DFT results

| Compound | Space group | Method | Result |
|---|---|---|---|
| Mo6TlB6 | P-4m2 | r2SCAN | ρ 9.32 g/cm³; E_hull (compound itself excluded from the hull) 67 meV atom⁻¹; E_coh 6.03 eV atom⁻¹; density of states at the Fermi level 0.31 per eV per atom |
| NdZnAl3 | I4mm | r2SCAN | ρ 4.94 g/cm³; E_hull (compound itself excluded from the hull) 1 meV atom⁻¹; density of states at the Fermi level 0.31 per eV per atom |
| EuYRh6B4 (europium yttrium rhodium boride) | Pmmm | r2SCAN | ρ 9.46 g/cm³; E_hull (compound itself excluded from the hull) 22 meV atom⁻¹; E_coh 6.02 eV atom⁻¹; density of states at the Fermi level 0.58 per eV per atom |
| SrCd2As6O18 | R-3m | r²SCAN+rVV10 | ρ 5.65 g/cm³; E_hull (compound itself excluded from the hull) 15 meV atom⁻¹; E_coh 4.38 eV atom⁻¹ |
| W7Re2B4C7 | Pmm2 | r2SCAN | ρ 14.81 g/cm³; E_hull (compound itself excluded from the hull) 32 meV atom⁻¹; E_coh 7.68 eV atom⁻¹; density of states at the Fermi level 0.18 per eV per atom |
| AlGe2 (aluminum germanide) | I41/amd | r2SCAN | ρ 4.06 g/cm³; E_hull (compound itself excluded from the hull) 126 meV atom⁻¹; E_coh 3.66 eV atom⁻¹; density of states at the Fermi level 0.27 per eV per atom |
| NiPd2Si3 (nickel palladium silicide) | Pnma | r2SCAN | ρ 7.14 g/cm³; E_hull (compound itself excluded from the hull) 30 meV atom⁻¹; E_coh 4.96 eV atom⁻¹; density of states at the Fermi level 0.24 per eV per atom |
| Pb2CuBS4 | I-4 | r2SCAN | ρ 6.32 g/cm³; E_hull (compound itself excluded from the hull) 116 meV atom⁻¹; E_coh 3.88 eV atom⁻¹ |
| K2SnCl4 | Cc | r²SCAN+rVV10 | ρ 2.86 g/cm³; E_hull (compound itself excluded from the hull) 0 meV atom⁻¹; E_coh 3.36 eV atom⁻¹ |
| Ca3SnTe4 (calcium tin telluride) | I4/mmm | r²SCAN+rVV10 | ρ 4.85 g/cm³; E_hull (compound itself excluded from the hull) 13 meV atom⁻¹; E_coh 4.02 eV atom⁻¹ |
| CuHgBe2GaTe5 | C2 | r²SCAN+rVV10 | ρ 6.22 g/cm³; E_hull (compound itself excluded from the hull) 29 meV atom⁻¹; E_coh 3.12 eV atom⁻¹ |
| Ag3TaTe4 (silver tantalum telluride) | P-43m | r²SCAN+rVV10 | ρ 6.57 g/cm³; E_hull (compound itself excluded from the hull) 0 meV atom⁻¹; E_coh 3.70 eV atom⁻¹ |